{"compound": "LaN(100)/NdN(100)", "method": "r2SCAN+rVV10", "work of separation [J/m²]": 1.78, "shortest distance across [Å]": 2.59, "interface dipole [eV]": -0.513}
{"compound": "trigonal La2O3(0001)/SnSe(100) (Pnma), fit 2", "method": "r2SCAN+rVV10", "work of separation [J/m²]": 0.571, "shortest distance across [Å]": 2.13, "interface dipole [eV]": -0.889}
{"compound": "R-3m RbHoS2(10-14) on R3m InGaZnO4(11-20)", "method": "r2SCAN+rVV10", "work of separation [J/m²]": 1.52, "shortest distance across [Å]": 2.21, "interface dipole [eV]": -1.47}
{"compound": "cubic ZnS(110)/CaF2(110)", "method": "r2SCAN+rVV10", "work of separation [J/m²]": 0.802, "shortest distance across [Å]": 2.08, "interface dipole [eV]": 1.96}